Simulation summary

| compound | space group | case | method | remark | surface energy per unit area [J m-2] |
|---|---|---|---|---|---|
| Cs4SnTe4 | I-42m | (101) surface | r2SCAN+rVV10 | - | 0.17 |
| tetragonal LuCoC(001) | P4_2/mmc, no. 131 | - | PBEsol | - | 2.14 |
| monoclinic As4Te4(111) | P2_1/c, no. 14 | - | r2SCAN+rVV10 | - | 0.24 |
| Tb3SnB | Pm-3m | (110) surface | r²SCAN | perhaps lowered by a distortion | 1.20 |
| tetragonal Ag2HgMoS4(101) | I-42m, no. 121 | - | r²SCAN | perhaps lowered by a distortion | 0.08 |
| CaSn3Se4 | Pm-3m | (110) surface | r2SCAN+rVV10 | - | 0.44 |
| monoclinic ZrTiVCrGe2(210) | P2_1/m, no. 11 | - | r²SCAN | - | 1.76 |
| Mn4Co8Si3B | Pm-3m | (210) surface | r²SCAN | - | 2.43 |